Computed values

- N solute at the (112̄1)[11̄00] STGB in hcp Ru, interstitial impurity, 2.39 impurity atoms per nm²: r2SCAN meta-GGA shortest nitrogen-ruthenium distance 1.91 angstrom, Q_Bader of solute N -1.06 e, increase in normal expansion over the pure, solute-free grain boundary 0.12 angstrom